- interstitial H near the interface of amorphous Al2O3 on bixbyite In2O3(001), 0.6 Å into the amorphous Al2O3 from interface 2, bonded to 1 O at charge +1, bonded to 2 Al at charge -1: HSE (remark: one site in one model; one charge is only metastable; this method missed its lab check; includes rebonding) mass-weighted displacement ΔQ between the charge states (+1/0) 7.4 amu^½ Å
- gas-phase protolysis MoH2(EtCp)2 + HI → MoH2(EtCp)I + EtCpH, EtCpH: 1-ethylcyclopentadiene: ωB97X-D3(BJ) Mo-C distance (reacting bond in the first reactant) 2.22 Å, Mo-C Mayer bond order (reacting bond in the first reactant) 2.37, Hirshfeld charge on the Mo in the first reactant 0.35 e, H-I distance (reacting bond in the second reactant) 1.61 Å, H-I Mayer bond order (reacting bond in the second reactant) 0.99
- GaN, substitutional Be on the Ga site paired with substitutional Ca on the Ga site (BeGa–CaGa), charge -1, spin 1/2, about C1 symmetry, nucleus: Be with 4 N at 1.79 to 1.81 Å, part of the defect, 1.8 Å from the atom with the most spin: PBEsol on HSE06 geometries isotropic ⁹Be hyperfine coupling a 3.22 MHz, axial ⁹Be hyperfine coupling b (A∥ = a + 2b) -0.68 MHz, quadrupole coupling eQVzz/h of ⁹Be 0.28 MHz, net spin on the atom (in its Voronoi cell) -0.002 electrons
- clean GaAs(111)A-(2×2) surface, neutral Se atom on As's site, surface supercell of 1.66 nm²: r²SCAN+rVV10 (remark: this method missed its lab check; includes a rearrangement of the surface; may include the trapping of the dopant's carrier) segregation energy from the sixth atomic layer to the second atomic layer (a fourfold site) (negative if favourable) -0.18 eV
- Ta(SiH3)Cl3⁺ formation from gas-phase Ta(SiH3)Cl4 (e⁻ + Ta(SiH3)Cl4 → Ta(SiH3)Cl3⁺ + Cl + 2e⁻): CCSD(T)//ωB97X-D3(BJ) (remark: not checked against measurements) thermochemical threshold energy at 0 K 10.96 eV
- baddeleyite-type HfO2, substitutional La on the Hf site paired with substitutional W on the Hf site (LaHf–WHf), charge -2, spin 3/2, about C1 symmetry, nucleus: Hf with 7 O at 2.06 to 2.19 Å, 3.2 Å from the atom with the most spin: HSE (remark: hardly checked against measurements for such a metal; the isotropic part lacks core polarization) isotropic ¹⁷⁷Hf hyperfine coupling a 7.53 MHz, axial ¹⁷⁷Hf hyperfine coupling b (A∥ = a + 2b) -0.14 MHz
- amorphous Si3N4 surface with F and NH densities of 4.3 and 4.3 nm⁻², respectively, C atom (in C2H3O2; bonded to 3 H and C) of reacted acetic acid (split into C2H3O2 (on Si) and H (on N)), at a coverage of 0.86/nm²: r²SCAN ΔSCF on r²SCAN+rVV10 geometries (remark: not checked against measurements; one small patch, and a learned potential made the glass; the surface is metastable, as it has a lower form; other products may be lower) core-level C 1s binding-energy shift (relative to C bonded to 3 H and C in gaseous AcOH) -0.91 eV, initial-state part of the C 1s shift (relative to C bonded to 3 H and C in gaseous AcOH) 0.14 eV, final-state (screening) part of the C 1s shift (relative to C bonded to 3 H and C in gaseous AcOH) -1.05 eV
- gaseous BMe2(NiPr2), name: (diisopropylamino)dimethylborane: ωB97M-V without VV10//ωB97X-D3(BJ) (remark: not checked against measurements) mean static electronic polarizability 18.2 Å³
- the transition state for diffusion of O into the Si-terminated hexagonal MoSi2(10-11) surface, 1.4 O atoms/nm², between its most stable site up to 2.15 Å deep and that 2.15 to 4.3 Å deep: rev-vdW-DF2 vibrational frequency of O in the fixed host (lower of two modes across the path) 270 cm⁻¹, vibrational frequency of O in the fixed host (higher of two modes across the path) 759 cm⁻¹
- a-InGaZnO4 model prepared by cooling at 3 K/ps, Ga atom (neighbours O at 1.84, 1.87 and 1.89 Å; H at 1.52 Å; nearest metal Zn at 2.97 Å; 1.52 Å from the defect) at an O vacancy with one H 3.7 Å away (charge -1; as H on metal; the missing O was bonded to 1 In, 1 Ga and 2 Zn; the metals nearest to the vacant site are Ga at 1.2 Å, Ga at 1.7 Å, Ga at 2.8 Å, Zn at 3.0 Å and In at 3.3 Å): HSE06 ΔSCF on r²SCAN geometries (remark: not checked against measurements; a learned potential made the glass; it may ionize in a larger cell; metals trap two of the electrons, and in HSE06 such forms are almost never as stable as charge +1; without the cell's charged background, about 0.2 eV higher per unit of positive charge) core-level Ga 2p binding-energy shift (relative to its element's mean in the defect-free film) 0.04 eV
- exchange reaction TaI5(g) + TiCl4(g) → TaClI4(g) + TiCl3I(g): r²SCAN-D4//ωB97X-D3(BJ) (remark: not checked against measurements) transition-state enthalpy at 298 K (relative to the separated reactants, singlet path, step 2 of 2) 1.3 kJ/mol
- reaction Al(CH3)2Cl* → Al(CH3)Cl* + CH3* on Al/Ni-terminated NiAl(110) precovered with 7.5 CH3 per nm², A = 0.94 nm²: r²SCAN+rVV10//rev-vdW-DF2 (remark: the same calculation in rev-vdW-DF2 missed its lab check on clean surfaces' barriers; the layer has a lower arrangement that the search missed; the barrier may be far too high, as the path may not begin at the reactant's lowest pose; the saddle has no imaginary mode on a rigid slab; the layer rearranges into a higher form than its reference, and a lower one may exist; it binds differently on the clean surface) energy of the transition state less that on the clean surface, both relative to the gas 1.46 eV
- CHCCHCHCHC on Al/Ru-terminated RuAl(110): optB88-vdW//rev-vdW-DF2 (remark: the same calculation in rev-vdW-DF2 missed its lab check) formation energy (against CH4(g) and H2(g)) 5.67 eV
- h-BN (space group P63/mmc), Br on N's site: DD-RSH-CAM (remark: a charge may not be stable) lowest stable charge -3 e
- cubic Y2O3, substitutional N on the O site paired with substitutional N on the O site (NO–NO), charge +3, spin 1/2, about C1 symmetry, nucleus: O with 4 Y at 2.15 to 2.39 Å, 4.01 Å from the atom with the most spin: HSE isotropic ¹⁷O hyperfine coupling a -0.84 MHz, axial ¹⁷O hyperfine coupling b (A∥ = a + 2b) -1.50 MHz, quadrupole coupling eQVzz/h of ¹⁷O -1.36 MHz, field-gradient asymmetry η 0.75, net spin on the atom (in its Voronoi cell) 0.011 electrons, net p spin on the atom (in its PAW sphere) 0.007 electrons
- the aqueous cleavage of the Si-H bond of Si(SiH3)2(OH)-H (a cluster model of silicon) by water (helped by NH3), 3 further explicit waters, etchant at 1 mol/L, associative path: PBE0-D3(BJ)/SMD//B3LYP-D4 (remark: this method missed its lab check; no saddle was found, so a constrained structure stands in for it) Gibbs energy of the second transition state relative to the separated reactants (Si-H breaks, 25 °C) 67.1 kJ/mol